Simulation summary

When In2Te (P-3m1) is calculated with DFT (PBEsol), the volume per atom is 29.7 Å^3/atom. When Ca₄AgPd₃Zn₂ (C2) is calculated with r2SCAN meta-GGA, the D(E) averaged from about 0.4 eV below to about 0.4 eV above EF is 0.431 states/eV per atom and the mixing energy relative to Ca₂Pd₂Zn and Ca₂Ag₂Zn in the Immm structure is 3.13 meV per atom. When Mg2ZnCdS3Se (P4/mmm) is calculated with WC (remark: doubtful: it includes the strain energy of another functional's geometry), the mixing energy relative to Mg₂Cd₂S₃Se and Mg₂Zn₂S₃Se in the P4/mmm structure is 21.71 meV per atom. We ran HSE06 hybrid DFT on Rb₃AsS₄ (I-43m) and found that its theoretical band gap is 3.42 eV. We ran DFT (PBEsol) on the (10-10) surface of Sc3ZnN (R-3c) (5.3 Å film) and found that its E_surf is 1.82 J/m². When Na₂H₄NiSe₂O₁₀ (P-1) is calculated with TM, the largest atomic spin magnetic moment is 1.678 Bohr magnetons. When Ag₂Al (P-62m) is calculated with HSE06 hybrid DFT, the volume per atom is 16.7 Å^3/atom. We ran DFT (PBEsol) on a neutral Pd-on-Sr antisite (20-fold site) in SrPd2Zn (C2/m) (36-atom cell) and found that its D(E) averaged from about 0.4 eV below to about 0.4 eV above EF is 0.315 states/eV per atom.